DFT results

According to DFT (PBEsol), Ru_2 on the (101) face of α-cristobalite SiO2, single silanol number 4.9 OH/nm² (putative global minimum, unreacted with the surface) (remark: the same calculation in r2SCAN+rVV10 missed its lab check; may include a change of the surface itself; rests on an intact structure that is metastable against reacting with the surface; a cluster changed between flat and heaped in this method; the flat form isn't level) has an Eb/n relative to isolated adatoms (positive = attractive) of 1.50 eV and a dissociation energy for loss of one atom as an isolated adatom of 2.99 eV. According to r²SCAN+rVV10, In_2 cluster on Si(100)-(2×1) with H on both dimer atoms, one apiece (putative global minimum, unreacted with the surface) (remark: this method missed its lab check; rests on an intact structure that is metastable against reacting with the surface; the flat form isn't level) has an Eb/n relative to isolated adatoms (positive = attractive) of 0.27 eV, a dissociation energy for loss of one atom as an isolated adatom of 0.55 eV and a mean adsorption energy per atom relative to free atoms (positive = exothermic) of 1.37 eV. At the RPBE level, supported Ta_5 cluster on bare β-phase Mo2N(001) (putative global minimum, unreacted with the surface) (remark: the same calculation in r2SCAN+rVV10 missed its lab check; rests on an intact structure that is metastable against reacting with the surface) shows an Eb/n relative to isolated adatoms (positive = attractive) of 0.86 eV, a dissociation energy for loss of one atom as an isolated adatom of 1.09 eV, a per-atom energy with the bulk metal as zero of 1.22 eV, a mean adsorption energy per atom relative to free atoms (positive = exothermic) of 6.25 eV and an E_frag (3 + 2 atoms, fragments adsorbed) of 2.15 eV. According to r²SCAN+rVV10, a 6-atom Ag cluster on TiN(111), with a full layer of O in the places of the next N (lowest form found, unreacted with the surface) (remark: this method missed its lab check; an idealized termination) has an Eb/n relative to isolated adatoms (positive = attractive) of 0.75 eV, a dissociation energy for loss of one atom as an isolated adatom of 1.29 eV, a per-atom energy with the bulk metal as zero of 1.14 eV, a mean adsorption energy per atom relative to free atoms (positive = exothermic) of 2.03 eV, an E_frag (4 + 2 atoms, fragments adsorbed) of 1.68 eV and an E_frag (3 + 3 atoms, fragments adsorbed) of 0.92 eV. At the DFT (PBEsol) level, a 2-atom Pt cluster on bare distorted cubic TaN(100) (putative global minimum, unreacted with the surface) (remark: the same calculation in r2SCAN+rVV10 missed its lab check; rests on an intact structure that is metastable against reacting with the surface; a soft, vacancy-free slab, unlike the real crystal) shows an Eb/n relative to isolated adatoms (positive = attractive) of 0.30 eV, a dissociation energy for loss of one atom as an isolated adatom of 0.60 eV and a per-atom energy with the bulk metal as zero of 0.95 eV. At the RPBE level, a 4-atom Ni cluster on Cu(111) (lowest form found, unreacted with the surface) (remark: the same calculation in r2SCAN+rVV10 missed its lab check) shows an Eb/n relative to isolated adatoms (positive = attractive) of 0.56 eV, a dissociation energy for loss of one atom as an isolated adatom of 0.74 eV, a per-atom energy with the bulk metal as zero of 0.99 eV, a mean adsorption energy per atom relative to free atoms (positive = exothermic) of 3.14 eV and an E_frag (2 + 2 atoms, fragments adsorbed) of 1.17 eV. At the r²SCAN+rVV10 level, 5-atom Mn cluster on the Ru(0001) surface (putative global minimum, unreacted with the surface) (remark: this method missed its lab check; the program warned about an electronic state) shows an Eb/n relative to isolated adatoms (positive = attractive) of 0.10 eV, a dissociation energy for loss of one atom as an isolated adatom of 0.24 eV, a mean adsorption energy per atom relative to free atoms (positive = exothermic) of 3.74 eV and an E_frag (3 + 2 atoms, fragments adsorbed) of 0.28 eV. According to HSE06+D3(BJ)//r²SCAN+rVV10, a 2-atom Rh nanocluster on the clean (10-10) face of wurtzite-type ZnO (putative global minimum, unreacted with the surface) (remark: the same calculation in r2SCAN+rVV10 missed its lab check; rests on an intact structure that is metastable against reacting with the surface) has an Eb/n relative to isolated adatoms (positive = attractive) of 0.63 eV, a dissociation energy for loss of one atom as an isolated adatom of 1.26 eV and a mean adsorption energy per atom relative to free atoms (positive = exothermic) of 2.62 eV. At the rev-vdW-DF2 level, the clean α-Al2O3(0001) surface with an adsorbed Pt_2 cluster (putative global minimum, unreacted with the surface) (remark: the same calculation in r2SCAN+rVV10 missed its lab check; the flat form isn't level) shows an Eb/n relative to isolated adatoms (positive = attractive) of 0.90 eV, a dissociation energy for loss of one atom as an isolated adatom of 1.81 eV and a per-atom energy with the bulk metal as zero of 2.57 eV. According to rev-vdW-DF2, a 4-atom Ru cluster on monolayer MoS2 (lowest form found, unreacted with the surface) (remark: the same calculation in r2SCAN+rVV10 missed its lab check) has an Eb/n relative to isolated adatoms (positive = attractive) of 1.27 eV, a dissociation energy for loss of one atom as an isolated adatom of 1.98 eV, a per-atom energy with the bulk metal as zero of 2.70 eV and a mean adsorption energy per atom relative to free atoms (positive = exothermic) of 4.46 eV. At the rev-vdW-DF2 level, a 2-atom Mo cluster on β-Si3N4(0001) with 6.0 Si-H and 6.0 NH per nm² (lowest form found, including any reaction with the surface) (remark: the same calculation in r2SCAN+rVV10 missed its lab check; it reacts with the surface, and a lower structure may well be missing) shows an Eb/n relative to isolated adatoms (positive = attractive) of 2.38 eV, a per-atom energy with the bulk metal as zero of 3.19 eV and a mean adsorption energy per atom relative to free atoms (positive = exothermic) of 3.57 eV. According to rev-vdW-DF2, Ru_3 on one layer of hexagonal BN (h-BN) (putative global minimum, unreacted with the surface) (remark: the same calculation in r2SCAN+rVV10 missed its lab check) has an Eb/n relative to isolated adatoms (positive = attractive) of 1.90 eV, a dissociation energy for loss of one atom as an isolated adatom of 3.16 eV, a per-atom energy with the bulk metal as zero of 4.07 eV and a mean adsorption energy per atom relative to free atoms (positive = exothermic) of 3.09 eV. At the r²SCAN+rVV10 level, 2-atom Ag cluster on the Mo(110) surface (putative global minimum, unreacted with the surface) (remark: this method missed its lab check) shows an Eb/n relative to isolated adatoms (positive = attractive) of 0.06 eV, a dissociation energy for loss of one atom as an isolated adatom of 0.12 eV, a per-atom energy with the bulk metal as zero of 0.04 eV and a mean adsorption energy per atom relative to free atoms (positive = exothermic) of 3.13 eV. According to r²SCAN+rVV10, 3-atom In cluster on the Ta(110) surface (putative global minimum, unreacted with the surface) (remark: this method missed its lab check) has an Eb/n relative to isolated adatoms (positive = attractive) of 0.17 eV, a dissociation energy for loss of one atom as an isolated adatom of 0.35 eV and a mean adsorption energy per atom relative to free atoms (positive = exothermic) of 3.35 eV. According to rev-vdW-DF2, the Ru_4 cluster on a 1T-PtSe2 monolayer (putative global minimum, unreacted with the surface) (remark: the same calculation in r2SCAN+rVV10 missed its lab check; rests on an intact structure that is metastable against reacting with the surface) has an Eb/n relative to isolated adatoms (positive = attractive) of 0.89 eV, a per-atom energy with the bulk metal as zero of 2.77 eV and a mean adsorption energy per atom relative to free atoms (positive = exothermic) of 4.39 eV.